DFT results

Formula	Symmetry	Case	Theory	Remark	Result
SnPbCl₄	-	2D form, uniaxially strained by +4% along a shortest lattice vector	HSE06@PBE	-	electron affinity 4.2 eV
Al₂Cr₃Ta₅C₆	P3m1, #156	(0001) plane strained biaxially by -1.5%	PBE	doubtful	magnetic moment 0.3 μB per atom
Mo3AlC2	P63/mmc	+1.2% biaxial strain in the (0001) plane	r²SCAN	-	volume 13 Å³ per atom
LiMg2	P63/mmc	+2% uniaxial strain along [0001], other dimensions held	PBE	doubtful	density of states within about 0.2 eV of the Fermi level 0.387 states/eV per atom
Zr₂PbBaO₆	Pmm2, #25	+1.6% uniaxial deformation along [001]	PBE	doubtful	hole mass (harmonic mean over directions) 1.820 m_e
InGa3Se2S2	P3m1	at 3 GPa	PBE+D3(BJ)	without LO-TO splitting	highest zone-center phonon 336 cm⁻¹
In3GaTeSe3	P3m1	+1.2% biaxial strain in the (0001) plane	PBE+D3(BJ)	-	strain normal to the (0001) plane -0.914 %
TaTiHfN₃	P3m1, #156	-	PET-MAD-S 1.6 (machine-learned potential)	-	lowest optical phonon at the zone centre (negative if imaginary) 95.14 cm⁻¹
Nb₂TiHf₂N₅	R3m, #160	-	r²SCAN	doubtful	density of states within about 0.2 eV of the Fermi level 0.340 states/eV per atom
Cu₂AuCl₃	Cmc2₁, #36	-	PBEsol	-	hole mass (harmonic mean over directions) 1.770 m_e
cesium strontium chloride (CsSrCl₃)	Cm, #8	+0.75% uniaxial deformation along [100]	LDA	-	theoretical band gap 4.7 eV
copper aluminium ditelluride (CuAlTe₂)	P3m1, #156	(0001) plane strained biaxially by +0.5%	PBEsol	-	energy relative to the unstrained cell 0.420 meV/atom; mean in-plane stress, positive in tension 0.535 GPa